| crystal | space group | system | functional | remark | result |
|---|---|---|---|---|---|
| GeO₂ layer on the (001) surface of germanium | - | Ge atom (bonded to 4 Ge at 2.43 to 2.48 Å; 3.3 Å from the defect's centre; 5.0 Å into the Ge from the interface) at interstitial H (charge +1; 7.3 Å into the Ge from the interface) in a stack | HSE06 ΔSCF | atoms' shifts narrowly missed their lab check; one small model of the interface | Ge 2p binding energy shift with respect to the same atom without the defect 0.36 eV |
| pseudomorphic Si0.5Ge0.5 on Si(001) | - | Ge atom (bonded to 1 Si at 2.42 Å and 2 Ge at 2.48 to 2.53 Å; 2.0 Å from the defect's centre; 1.8 Å into the Si0.5Ge0.5 from the interface) at a Si vacancy (charge -2; 0.7 Å into the Si0.5Ge0.5 from the interface) in a stack | PBEsol ΔSCF on HSE06 geometries | atoms' shifts narrowly missed their lab check; one small model of the interface; not converged with the cell's size | Ge 2p binding energy shift with respect to the same atom without the defect -0.89 eV; Ge 2p ΔBE, initial-state part (with defect minus without, same atom) -0.79 eV |
| rutile germanium(IV) oxide | - | Ni_Ge center, charge 0, atom: Ge with 6 O at 1.87 to 1.91 Å, 2.9 Å from the defect | HSE06 ΔSCF on r2SCAN geometries | such values missed their lab check | Ge 2p core-level shift relative to the perfect crystal -0.13 eV |
| alpha-aluminum(III) oxide | R3̄c | Ge_Al-Zn_Al associate, charge 0, atom: Ge with 6 O at 1.89 to 1.91 Å, part of the defect | PBEsol ΔSCF on r2SCAN geometries | such values missed their lab check | Ge 2p core-level binding energy shift relative to substitutional Ge on the Al site in charge state +1 -0.66 eV |
| germanium-I | - | Sb_Ge-Fᵢ associate, at the measured lattice, charge 0, atom: Ge with 3 Ge at 2.43 to 2.46 Å, 1 Sb at 2.62 Å and 1 F at 2.92 Å, 2.6 Å from the defect | PBEsol ΔSCF on r2SCAN geometries | such values missed their lab check; one k-point can split like atoms by about 0.3 eV | Ge 2p core-level shift relative to the perfect crystal 0.08 eV |
| pseudomorphic Ge on Si(001) | - | Ge atom (bonded to 2 Si at 2.41 to 2.57 Å and 2 Ge at 2.44 Å; 4.2 Å from the defect's centre; 0.6 Å into the Ge from the interface) at interstitial H (charge -1; 1.9 Å into the Si from the interface) in a stack | r2SCAN ΔSCF on HSE06 geometries | atoms' shifts narrowly missed their lab check; one small model of the interface | Ge 2p binding energy shift with respect to the same atom without the defect -0.64 eV |
| cubic Y2O3 | Ia-3 | Ge on Y's site next to Hf on Y's site, charge -2, on the Y site with 6 O at 2.28 Å and the Y site with 6 O at 2.25 to 2.33 Å, atom: Ge with 2 O at 2.00 to 2.04 Å, part of the defect | HSE06 ΔSCF on r2SCAN geometries | such values missed their lab check | Ge 2p core-level binding energy shift relative to substitutional Ge on the Y site in charge state +1 -4.01 eV |